1. amorphous MoO3 with 4.1 OH per nm² (a model of molybdenum's native oxide), reaction O-[C4H12NSi]* + Ru(EtCp)2 → O-Ru(EtCp)* + [C4H12NSi]EtCp (Ru(EtCp)2 = bis(ethylcyclopentadienyl)ruthenium) at a full inhibitor layer of bis(dimethylamino)dimethylsilane (bound by SiMe2(NMe2)2 + H* → SiC4H12N* + C2H7N; 2.0 per nm²), 1.46 nm² cell, gas at 10 Pa: transition-state theory on rev-vdW-DF2//r2SCAN+rVV10 (remark: not checked against measurements; a structure isn't fully relaxed; from a constrained structure, not a true saddle; one patch of a glass that a learned potential made; with estimated vibrations) log10 of the rate constant from the adsorbed state in s⁻¹ at 250 °C -16.3
2. bare TiN(100), reaction [C4H11O3Si]* + Mo(CO)6 → [C4H11O3Si]Mo(CO)5* + CO at a full inhibitor layer of butyltrihydroxysilane (bound by Si(nBu)(OH)3 → SiC4H11O3* + ½ H2; 5.6 per nm²), less one molecule per cell,, 1.78 nm² cell, gas at 10 Pa: transition-state theory on optB88-vdW//r2SCAN+rVV10 (remark: not checked against measurements; a higher saddle may lie on the way; a structure isn't fully relaxed; from a constrained structure, not a true saddle; its electronic state is in doubt; with estimated vibrations) Arrhenius activation energy for reaction from the adsorbed state (250 °C) 2.96 eV, log10 of the rate constant from the adsorbed state in s⁻¹ at 250 °C -17.9
3. bare cubic TaN(100), distorted, reaction HfCpCl3 → C5H4Cl3Hf* + H* (by C-H scission, with the H going to the surface's N; HfCpCl3 = trichloro(cyclopentadienyl)hafnium), lateral cell area: 1.54 nm²: r2SCAN+rVV10 (remark: this method missed its lab check on barriers; a structure isn't fully relaxed; the ideal slab's distortion is peculiar to this cell) apparent activation energy relative to the separated reactants -2.33 eV
4. β-Si3N4(0001) with 6.0 Si-H and 6.0 NH per nm², reaction N-H* + Ru(tmm)(CO)3 → N-Ru(CO)3(tmm·H)* (Ru(tmm)(CO)3 = tricarbonyl(trimethylenemethane)ruthenium), 1.50 nm² cell: optB88-vdW//r2SCAN+rVV10 (remark: not checked against measurements) reaction energy from the separated reactants to the adsorbed products, with the surface annealed 0.07 eV
5. amorphous HfO$_2$ film surface with an areal OH density of 6.7/nm², tris(cyclopentadienyl)lanthanum adsorbed on a full inhibitor layer of butanethiol (bound by BuSH + OH* → C4H9S* + H2O; 3.3 per nm²), less one molecule per cell,, lateral cell area: 1.19 nm²: HSE06-D3(BJ)//r2SCAN+rVV10 (remark: not checked against measurements; one patch of a glass that a learned potential made) adsorption energy for molecular (undissociated) adsorption, negative if favourable -1.56 eV
6. clean (110) facet of W, reaction Hf(NEtMe)4 → C12H31HfN4* + H* (by C-H scission; Hf(NEtMe)4 = tetrakis(ethylmethylamido)hafnium) at a full inhibitor layer of butanethiol (bound by BuSH → C4H9S* + ½ H2; 6.1 per nm²), less one molecule per cell,, lateral cell area: 1.48 nm²: optB88-vdW//r2SCAN+rVV10 (remark: not checked against measurements; the reference layer relaxed to a lower form) E(adsorbed products) − E(separated reactants) 1.12 eV
7. bare Cu(110), reaction MoO2Cl2 → MoO2Cl* + Cl* at a full inhibitor layer of butanethiol (bound by BuSH → C4H9S* + ½ H2; 5.6 per nm²), 1.08 nm² cell, gas at 10 Pa: transition-state theory on optB88-vdW//r2SCAN+rVV10 (remark: not checked against measurements; from a constrained structure, not a true saddle; the inhibitors move aside, over an unknown barrier; the top may be a constrained point on the way into the layer; with estimated vibrations) Arrhenius activation energy for reaction from the adsorbed state (400 °C) 2.23 eV, log10 of the rate constant from the adsorbed state in s⁻¹ at 400 °C -4.5, base-10 logarithm of the reverse rate coefficient in s⁻¹ at 400 °C -0.1, log₁₀ of the forward reaction rate per surface site (s⁻¹) at 400 °C, back reaction ignored -14.1
8. amorphous SiO2 with 4.1 OH per nm², carrying the product of O-H* + Mo(MeCp)(CO)2(NO) → O-Mo(CO)2(NO)* + MeCpH, H2 adsorbed, lateral cell area: 1.45 nm²: ωB97M-V//r2SCAN+rVV10 (remark: not checked against measurements; one patch of a glass that a learned potential made; the slab has a lower form) adsorption energy for molecular (undissociated) adsorption, negative if favourable -0.34 eV
9. clean (0001) facet of Co, reaction [C6H5N]H* + CoCp(CO)2 → [C6H5N]Co(CO)2* + CpH (CoCp(CO)2 = dicarbonyl(cyclopentadienyl)cobalt) at a full inhibitor layer of aniline (bound by aniline → C6H6N* + ½ H2; 2.0 per nm²), in-plane cell area 1.47 nm², pressure of the gas 10 Pa: transition-state theory on r2SCAN+rVV10 (remark: not checked against measurements; with estimated vibrations) common logarithm of the net per-site reaction rate in s⁻¹ at 150 °C, competition from other reactions ignored -3.4, common logarithm of the net per-site reaction rate in s⁻¹ at 250 °C, competition from other reactions ignored -3.1, common logarithm of the net per-site reaction rate in s⁻¹ at 350 °C, competition from other reactions ignored -2.8
10. AlN(0001) with θ(NH$_2$) = 0.75 and θ(NH$_3$) = 0.25 per top-layer Al atom, reaction N-H* + Si(nPr)(OMe)3 → N-Si(nPr)(OMe)2* + MeOH (Si(nPr)(OMe)3 = trimethoxy(propyl)silane), lateral cell area: 1.00 nm²: HSE06-D3(BJ)//r2SCAN+rVV10 (remark: r2SCAN+rVV10 missed its lab check on barriers; a higher saddle may lie on the way; an unconfirmed saddle; the polar slab has an unscreened field) E$_{TS}$ − E$_{IS}$, with the adsorbed state as initial state (IS) 2.10 eV, apparent activation energy relative to the separated reactants 1.29 eV
11. hexagonal La$_2$O$_3$(0001) surface with a hydroxyl density of 10.0 OH/nm², reaction HfCl4 → HfCl3* + Cl* at a full inhibitor layer of aniline (bound by aniline + OH* → C6H6N* + H2O; 3.3 per nm²), less one molecule per cell,, lateral cell area: 1.20 nm²: HSE06-D3(BJ)//r2SCAN+rVV10 (remark: not checked against measurements; other bonds change too; the inhibitors move aside, over an unknown barrier; the slab has a lower form; the surface has many forms, and lower ones may exist) E(adsorbed products) − E(separated reactants) -2.60 eV
12. amorphous Al$_2$O$_3$ film surface with an areal OH density of 7.2/nm², WF6 adsorbed on a full inhibitor layer of (dimethylamino)trimethylsilane (bound by SiMe3(NMe2) + H* → SiC3H9* + C2H7N; 2.7 per nm²), in-plane cell area 1.11 nm², pressure of the gas 10 Pa: transition-state theory on rev-vdW-DF2//r2SCAN+rVV10 (remark: not checked against measurements; one patch of a glass that a learned potential made; the slab has a lower form; with estimated vibrations) log10(θ) at adsorption-desorption equilibrium for the intact molecule, 400 °C, reactions ignored -10.9
13. clean (110) facet of Mo, reaction InCp → In* + C5H5* (InCp = (cyclopentadienyl)indium) at a full inhibitor layer of aniline (bound by aniline → C6H6N* + ½ H2; 2.6 per nm²), less one molecule per cell,, in-plane cell area 1.54 nm², pressure of the gas 10 Pa: transition-state theory on rev-vdW-DF2//r2SCAN+rVV10 (remark: not checked against measurements; with estimated vibrations) Arrhenius activation energy for reaction from the adsorbed state (250 °C) 0.52 eV, log10 of the rate constant from the adsorbed state in s⁻¹ at 250 °C 8.2, base-10 logarithm of the reverse rate coefficient in s⁻¹ at 250 °C 8.0, log₁₀ of the forward reaction rate per surface site (s⁻¹) at 250 °C, back reaction ignored 4.2
14. wurtzite-phase ZnO(0001) hydroxylated to a coverage of 5.6 bridge-bonded OH per nm², reaction HfCp(NMe2)3 → Hf(C5H5)(NMe2)2* + NMe2* (HfCp(NMe2)3 = (cyclopentadienyl)tris(dimethylamido)hafnium), lateral cell area: 1.08 nm²: optB88-vdW//r2SCAN+rVV10 (remark: r2SCAN+rVV10 missed its lab check on barriers; a lower, reacted state exists; includes a rearrangement of the surface; the adsorbed molecule has a nearly broken bond; the polar slab has an unscreened field; the saddle may be that of another motion) E$_{TS}$ − E$_{IS}$, with the adsorbed state as initial state (IS) 0.67 eV
15. hydroxylated rutile SnO2(110), with 4.7 terminal OH and 4.7 bridging OH per nm², reaction O-H* + Hf(NMe2)4 → O-Hf(NMe2)3* + HNMe2 (Hf(NMe2)4 = tetrakis(dimethylamido)hafnium) at a full inhibitor layer of (dimethylamino)trimethylsilane (bound by SiMe3(NMe2) + H* → SiC3H9* + C2H7N; 2.3 per nm²), 1.29 nm² cell: r2SCAN+rVV10 (remark: not checked against measurements; from a constrained structure, not a true saddle; may be too low, as electrons probably enter the slab's coarsely sampled conduction band; sensitive to the slab's thickness) apparent activation energy relative to the separated reactants 1.59 eV, E$_{TS}$ − E$_{IS}$, with the adsorbed state as initial state (IS) 2.18 eV
16. bare NiSi(010), in the setting Pnma, whose b is the shortest axis, tetrakis(dimethylamido)hafnium adsorbed on a full inhibitor layer of butanethiol (bound by BuSH → C4H9S* + H*; 4.4 per nm²), less one molecule per cell,, 1.13 nm² cell, gas at 10 Pa: transition-state theory on r2SCAN+rVV10 (remark: not checked against measurements; crowded by its periodic images; the reference layer relaxed to a lower form; the slab has a lower form; with estimated vibrations) log10(θ) at adsorption-desorption equilibrium for the intact molecule, 250 °C, reactions ignored -9.8
17. clean (111) facet of Pt, reaction Ru(tmm)(CO)3 → Ru(tmm)(CO)3* (between the inhibitors; Ru(tmm)(CO)3 = tricarbonyl(trimethylenemethane)ruthenium) at a full inhibitor layer of pyridine (bound by pyridine → C5H4N* + ½ H2; 4.2 per nm²), less one molecule per cell,, in-plane cell area 1.67 nm², pressure of the gas 10 Pa: transition-state theory on r2SCAN+rVV10 (remark: not checked against measurements; from a constrained structure, not a true saddle; the inhibitors move aside, over an unknown barrier; the top may be a constrained point on the way into the layer; with estimated vibrations) common logarithm of the net per-site reaction rate in s⁻¹ at 150 °C, competition from other reactions ignored -2.4, common logarithm of the net per-site reaction rate in s⁻¹ at 250 °C, competition from other reactions ignored -2.3, common logarithm of the net per-site reaction rate in s⁻¹ at 350 °C, competition from other reactions ignored -2.1
18. bare β-Mo2N(001), MoCl5 adsorbed, 1.44 nm² cell: RPBE//r2SCAN+rVV10 (remark: not checked against measurements; its electronic state is in doubt; r2SCAN+rVV10's magnetism here may be an artefact; the slab has a lower form) adsorption energy for molecular (undissociated) adsorption, negative if favourable -4.41 eV
19. TiN(111) bearing a full monolayer of O on the next N sites, one third of them capped with H, vs. amorphous SiO$_2$ at 4.1 OH/nm², initial uptake of Mo(C6H6)2 with no inhibitor, under 10 Pa of precursor: transition-state theory on r2SCAN+rVV10 (no better than guessing on published processes) (remark: this method missed its lab check on sticking probabilities; first steps on ideal surfaces, not a film's selectivity; one patch of a glass that a learned potential made; the limits are for a further step that takes 1 s or no time; the slab has a lower form; this approach missed its lab check on selectivity; uptake on SiO2 may be too low; uptake on oxidised TiN may be too low) lower bound on log10 of the oxidized TiN:SiO$_2$ uptake-rate ratio at 150 °C -9.0, lower bound on log10 of the oxidized TiN:SiO$_2$ uptake-rate ratio at 250 °C -7.0, lower bound on log10 of the oxidized TiN:SiO$_2$ uptake-rate ratio at 350 °C -5.7, upper limit of log10 of the uptake rate on oxidized TiN over that on SiO$_2$ at 150 °C -6.0, upper limit of log10 of the uptake rate on oxidized TiN over that on SiO$_2$ at 250 °C -2.0, upper limit of log10 of the uptake rate on oxidized TiN over that on SiO$_2$ at 350 °C 0.7
20. bare Ru(0001), reaction Ru(acac)3 → C15H20O6Ru* + H* (by C-H scission; Ru(acac)3 = tris(acetylacetonato)ruthenium), 1.57 nm² cell: r2SCAN+rVV10 (remark: this method missed its lab check on barriers) apparent activation energy relative to the separated reactants -3.62 eV
21. Si0.5Ge0.5(100)-(2×1), with one H on each dimer atom, reaction Ge-H* + MoO2Cl2 → Ge-MoO2Cl* + HCl, 1.22 nm² cell: rev-vdW-DF2//r2SCAN+rVV10 (remark: r2SCAN+rVV10 missed its lab check on barriers; one random arrangement of the alloy) E$_{TS}$ − E$_{IS}$, with the adsorbed state as initial state (IS) 1.06 eV, apparent activation energy relative to the separated reactants 0.68 eV
22. hydroxylated monoclinic ZrO2(-111), with 4.5 bridging OH per nm², reaction [C2H3O2]* + HfCl4 → Cl* + [C2H3O2]HfCl3* at a full inhibitor layer of acetic acid (bound by AcOH + OH* → C2H3O2* + H2O; 4.5 per nm²), less one molecule per cell,, 1.33 nm² cell: r2SCAN+rVV10 (remark: an unconfirmed saddle) q$_B$(reacting Zr, TS) from Bader charge analysis 2.67 e, q$_B$(reacting O, TS) from Bader charge analysis -1.30 e, q$_B$(reacting Hf, TS) from Bader charge analysis 2.60 e, q$_B$(reacting Cl, TS) from Bader charge analysis -0.68 e
23. Si(100)-(2×1), with one H on each dimer atom, carrying the product of MoOCl4 → MoOCl3* + Cl* (opening one of the surface's Si-Si bonds), reaction MoCl3(μ-O)* + H2 → MoHCl2(μ-O)* + HCl, in-plane cell area 1.18 nm², pressure of the gas 10 Pa: transition-state theory on rev-vdW-DF2//r2SCAN+rVV10 (remark: not checked against measurements; a lower path may exist; other bonds change too; the precursor's own reaction is doubtful) base-10 logarithm of the reverse rate coefficient in s⁻¹ at 250 °C 9.1
24. clean Ge(100)-p(2×2) with buckled dimers, reaction Si2H6 → SiH3* + SiH3*, lateral cell area: 1.28 nm²: rev-vdW-DF2//r2SCAN+rVV10 (remark: not checked against measurements) E(adsorbed products) − E(separated reactants) -1.42 eV